First-principles data

Calculations on gas-phase dissociative electron capture by [InBr3(thf)] producing Br⁻ and neutral [InBr2(thf)] (thf: tetrahydrofuran) with PBE0-D3(BJ)//ωB97X-D3(BJ) (remark: not checked against measurements) yield a 0 K thermochemical limit for the reaction of 0.13 eV.